DFT results

Calculations on rhombohedral Hf2ZrN2 [No. 160] with LAK yield a reflectance at 589 nm of 47.69 %, a refractive index at 589 nm of 2.674, an extinction coefficient at 589 nm of 2.636, a refractive index at 193 nm of 2.445 and an extinction coefficient at 193 nm of 1.570.
Calculations on tetragonal BAl4N2P3 [No. 119] with DFT-PBEsol yield a reflectance at 589 nm of 24.30 %, a refractive index at 589 nm of 2.879, an extinction coefficient at 589 nm of 0.407, a refractive index at 193 nm of 2.243 and an extinction coefficient at 193 nm of 2.307.
With vdW-DF-cx, we obtain for V3B2 [P4/mbm] (-1.6% biaxial strain in the (001) plane) a reflectance at 589 nm of 53.95 %, a refractive index at 589 nm of 3.768, an extinction coefficient at 589 nm of 3.162, a refractive index at 193 nm of 1.526 and an extinction coefficient at 193 nm of 2.729.
With DFT-PBEsol, we obtain for In5GaAs3Sb3 [Pmm2] a reflectance at 589 nm of 41.44 %, a refractive index at 589 nm of 3.905, a refractive index at 193 nm of 0.787 and an extinction coefficient at 193 nm of 2.130.
Calculations on Ni3Sn-type Ti3In with DFT-r2SCAN yield a reflectance at 589 nm of 51.99 %, a refractive index at 589 nm of 2.975, an extinction coefficient at 589 nm of 2.998, a refractive index at 193 nm of 2.009 and an extinction coefficient at 193 nm of 2.149.
With DFT-r2SCAN, we obtain for Cr2Zn2CoNi [Amm2] a reflectance at 589 nm of 63.77 %, a refractive index at 589 nm of 3.790, an extinction coefficient at 589 nm of 4.348, a refractive index at 193 nm of 1.492 and an extinction coefficient at 193 nm of 2.161.
With MS2, we obtain for orthorhombic HfSn2 [No. 63] a reflectance at 589 nm of 58.57 %, a refractive index at 589 nm of 4.083, an extinction coefficient at 589 nm of 3.685, a refractive index at 193 nm of 0.970 and an extinction coefficient at 193 nm of 2.841.
Calculations on tetragonal Ca3Ga2O6 [No. 139] (+1% uniaxial strain along [100]) with GW (G0W0 from PBE) yield a reflectance at 589 nm of 9.438 %, a refractive index at 589 nm of 1.887, an extinction coefficient at 589 nm of 0.000, a refractive index at 193 nm of 2.183 and an extinction coefficient at 193 nm of 0.236.